DFT results

* SiH2(NEt2)2 adsorbed on bare Si(100), with buckled dimers (p(2×2)), coverage 0.42 × 10¹⁴ cm⁻², molecular state: HSE06-D3//r2SCAN+rVV10 (remark: the same calculation in r2SCAN+rVV10 missed its lab check; partly dissociated, with a bond stretched by over 18%; at best metastable, as a reacted form is lower in r2SCAN+rVV10) adsorption energy, defined as E(adsorbate/surface) − E(surface) − E(free adsorbate) -2.90 eV
* α-cristobalite SiO$_{2}$(101) surface with a single-silanol density of 4.9 nm⁻², reaction O-GaEt2* + H2O → O-GaEt(OH)* + C2H6 (co-reactant's ligand exchange; following O-H* + GaEt3 → O-GaEt2* + C2H6; the grafted Ga is bonded to one O and one OH of the surface), cell cross-section 1.63 nm² parallel to the surface: r2SCAN+rVV10 (remark: not checked against measurements) E$_{ads}$ of the unreacted molecule (negative = bound) -0.91 eV, E$_{rxn}$ (separated products vs. separated reactants) -0.69 eV, reaction energy at the most stable site found, from separated reactants to separated products -1.19 eV, reaction energy from separated reactants to adsorbed products, before desorption -0.90 eV, desorption energy E$_{des}$ (gaseous product) 0.21 eV
* Si(OEt)4 adsorbed on hydroxylated anatase TiO2(001), with 4.7 terminal OH per nm², coverage 0.78 × 10¹⁴ cm⁻², molecular state: ωB97M-V//r2SCAN+rVV10 (remark: not checked against measurements; the real surface's reconstruction is left out) adsorption energy, defined as E(adsorbate/surface) − E(surface) − E(free adsorbate) -1.92 eV
* bare (110) face of molybdenum, reaction Ru(EtCp)(dmpd) → Ru(EtCp)* + dmpd* (Ru(EtCp)(dmpd) = (2,4-dimethylpentadienyl)(ethylcyclopentadienyl)ruthenium), cell footprint 1.12 nm²: r2SCAN+rVV10 (remark: this method missed its lab check on barriers; a higher saddle may lie on the way) E$_{TS}$ relative to the separated reactants -3.08 eV, largest barrier from any local minimum along the path 0.97 eV
* F_i defect in amorphous In-Ga-Zn oxide, cation ratio In:Ga:Zn = 3:1:1, fluoride site at q = -1, F–In bond lengths 2.23 and 2.24 Å, Fermi level at the CBM, referenced to ½F$_{2}$: HISS (remark: a learned potential made the glass; not checked against measurements; one site in one model) formation energy of the defect in the -1 charge state -3.21 eV
* Ga1 In1 O4 Zn1 (space group #10), Al$_{Zn}$-N$_{O}$ associate, Ga and Zn ordered in rows, charge +1, spin 1/2, on the O site with 2 Ga and 2 Zn at a mean 2.03 Å, about Cs symmetry, nucleus: O with 2 Ga at 1.89 to 2.17 Å and 2 Zn at 1.96 to 1.99 Å, 2.81 Å from the atom with the most spin, mean of 2 alike: r2SCAN on HSE06 geometries spin density integrated over the atom's Voronoi cell 0.030 electrons
* ordered Hf$_{0.5}$Zr$_{0.5}$O$_{2}$ (space group #4), Ti$_{Hf}$ center, ordered alloy, chemical potentials referenced to the elemental phases: r2SCAN with HSE06 band edges (remark: not checked against measurements) defect formation energy with E$_{F}$ halfway between the VBM and CBM 1.89 eV, most stable charge state with the Fermi level at midgap 0.00 e
* pair of bare Ru(0001) and, as its reference, amorphous SiO$_{2}$ with 4.1 OH/nm², initial uptake of (tert-butylimido)tris(dimethylamido)tantalum after the inhibitor aniline (100 Pa; a layer with a one-molecule gap in each cell wherever it stays), precursor gas at 10 Pa: transition-state theory on optB88-vdW//r2SCAN+rVV10 (no better than guessing on published processes) (remark: r2SCAN+rVV10 missed its lab check on sticking probabilities; first steps on ideal surfaces, not a film's selectivity; one patch of a glass that a learned potential made; the limits are for a further step that takes 1 s or no time; the slab has a lower form; this approach missed its lab check on selectivity; uptake on Ru(0001) may be too high) lower bound on log10(r$_{uptake}$ on Ru(0001) / r$_{uptake}$ on SiO$_{2}$) at 250 °C -7.0, lower bound on log10(r$_{uptake}$ on Ru(0001) / r$_{uptake}$ on SiO$_{2}$) at 350 °C -9.5, upper limit of log10 of the uptake rate on Ru(0001) over that on SiO$_{2}$ at 250 °C 0.0, upper limit of log10 of the uptake rate on Ru(0001) over that on SiO$_{2}$ at 350 °C -0.4
* interstitial H in amorphous In-Ga-Zn oxide (In:Ga:Zn = 1:3:2), 168-atom sample no. 1: DD-PBE0 + transition-state theory with r2SCAN prefactors (remark: a learned potential made the glass; the activation energy is too high, to judge by measurements) log10(D [cm²/s]) (q = +1, T = 100 °C) -19.8, log10(D [cm²/s]) (q = +1, T = 200 °C) -15.9, log10(D [cm²/s]) (q = +1, T = 300 °C) -13.3, log10(D [cm²/s]) (q = +1, T = 400 °C) -11.5
* hydroxylated β-Ga2O3(010), with 5.8 terminal OH and 5.8 bridging OH per nm², etch step *Ga + *OH + HF(g) → *Ga-F + H2O(g) (HF turning OH into H2O), computational cell spanning 1.37 nm² in the surface plane: rev-vdW-DF2//r2SCAN+rVV10 (remark: not checked against measurements) reaction barrier measured from the adsorbed initial state 0.24 eV, TS energy relative to isolated reactants -0.62 eV, transition-state energy relative to the adsorbed products 0.46 eV
* O vacancy near the interface of m-HfO$_{2}$(001) on a-SiO$_{2}$, site in the amorphous SiO$_{2}$ film, 3.5 Å off interface 2, CN = 2 (Si): TASK (remark: one site in one model; a metastable level in HSE06; the same calculation in HSE06 missed its lab check) CTL (+1/0) relative to the m-HfO$_{2}$ VBM 0.65 eV
* SiHBr adsorbed on the TiSi$_{2}$ (131) facet terminated by silicon and titanium (C54 structure, a axis shortest, c axis longest): optB88-vdW//rev-vdW-DF2 (remark: the same calculation in rev-vdW-DF2 missed its lab check; some starts fell apart, so it may be short-lived) E$_{form}$ (ref. SiH$_{4}$(g), HBr(g), H$_{2}$(g)) -2.40 eV
* freestanding HfO$_{2}$ membrane with ($\bar{1}$11) faces and 5 cation layers, derived from the monoclinic P21/c polymorph, ε$_{xx}$ = ε$_{yy}$ = +3%, clean slab: one-shot HSE06 on r2SCAN+rVV10 orbitals and geometries (remark: not checked against measurements; the k-mesh can miss a band edge) EA (bulk band edge, mean of both faces) 1.99 eV
* amorphous indium gallium oxide with an atomic In:Ga ratio of 1:1, O atom (bonded to 2 In and 1 Ga; 3.19 Å from the defect) at interstitial H (charge -1; as H on metal; nearest metals Ga at 1.7 Å, In at 2.0 Å, Ga at 3.3 Å, In at 3.3 Å and In at 3.4 Å): r²SCAN (remark: not checked against measurements; a learned potential made the glass; usually not the lowest form at this charge; without the cell's charged background, about 0.2 eV higher per unit of positive charge; with the core hole its sign may differ) O 1s XPS binding energy shift (initial-state approximation) referenced to the mean of all O sites in the defect-free film -0.29 eV, defect-induced initial-state shift in the O 1s binding energy of the same atom -0.12 eV
* dissociative ionization of gaseous Lu(OH) by electron impact yielding Lu⁺ + OH + 2 e⁻: CCSD(T)//ωB97X-D3(BJ) (remark: not checked against measurements) thermochemical threshold E$_{th}$(0 K) 11.27 eV
* an adatom of Te on free-standing monolayer 2H-MoS2: HSE (remark: such values missed their lab check) acceptor ionization energy (0/−1) 2.63 eV, (0/−1) charge transition level below the CBM -0.40 eV, Fermi-level position of the 0/-1 charge-state transition, with the vacuum level as zero -3.75 eV
* gaseous Mo(C5H15N2Si)(NtBu)2Br (C5H15N2Si has SMILES CN(C)[N-][Si](C)(C)C), from the crystal with space group P21/c, 4 formula units per primitive cell, hypothetical packing copied from the W analogue, an ordered model of a disordered crystal: rev-vdW-DF2 dipole moment μ 4.04 D, mean Mo-Br bond length 2.514 Å, mean Mo-N bond length 1.942 Å
* free-standing (211) slab of antipolar orthorhombic (Pbca) ZrO$_{2}$ with 4 cation layers, Miller indices referred to a 10.1 × 5.3 × 5.1 Å cell, clean surface: one-shot HSE06 on r2SCAN+rVV10 orbitals and geometries (remark: not checked against measurements; the k-mesh can miss a band edge) EA (bulk band edge, mean of both faces) 2.63 eV
* Cu at the Ru(0001)/Si-terminated 3C-SiC(111) coincidence interface, areal solute density 1/0.76 nm⁻², commensurate 4:3 surface cells, θ = 30°, ε(SiC) = 1.4%, 1.4%: GGA-PBEsol (remark: not checked against measurements; an idealized interface, with no sites tried inside the SiC) E$_{seg}$ at the most favorable segregation site, relative to a substitutional site in bulk Ru (negative if bound) -0.78 eV
* polar o-HfO$_{2}$ with 75% of the cations replaced by Zr, unstressed, disorder represented by a single Zr$_{24}$Hf$_{8}$O$_{64}$ quasirandom cell: r2SCAN+rVV10 lattice parameter a 5.260 Å, lattice parameter b 5.050 Å, c 5.073 Å
* amorphous Si3N4 with 4.3 NH2 and 4.3 NH per nm², reaction NH2* + HCOOH → O2CH* + NH3, 1.16 nm² cell: ωB97M-V//r2SCAN+rVV10 (remark: r2SCAN+rVV10 missed its lab check on barriers; its edge-sharing tetrahedra may be unusually reactive; one patch of a glass that a learned potential made; the slab has a lower form) energy barrier with respect to the adsorbed state 0.86 eV, E$_{TS}$ relative to the separated reactants -0.05 eV
* H atom transfer from adsorbed CH$_{2}$NH to the Al-terminated Al$_{3}$Ti(110) surface, leaving CHNH*: r2SCAN+rVV10//rev-vdW-DF2 (remark: not checked against measurements) reaction energy at infinite separation of the adsorbed species 0.30 eV
* one Rh atom on free-standing monolayer 1H-MoTe2 with one Mo vacancy: RPBE on r2SCAN+rVV10 geometries (remark: not checked against measurements; a trap on the path costs more to leave; leaving the opening costs more) out-of-plane migration barrier through the layer from the landing site 0.58 eV
* OH-terminated amorphous Al$_{2}$O$_{3}$ (7.2 OH nm⁻²), surface O atom (bonded to H and Al, and to B of the adsorbate; 0.2 Å below the adsorbate-free surface's top heavy atom) beside intact adsorbed BH3, 0.90 nm⁻² coverage: HSE06 ΔSCF on r2SCAN+rVV10 geometries (remark: its lab check passed, but had no case like this; one small patch, and a learned potential made the glass; the surface is metastable, as it has a lower form; a bond of the surface opens) E$_{B}$(O 1s) (adsorbate-free surface E$_{vac}$ = 0, calibrated to one experimental line) 538.20 eV, O 1s binding energy shift relative to the substrate peak 2.21 eV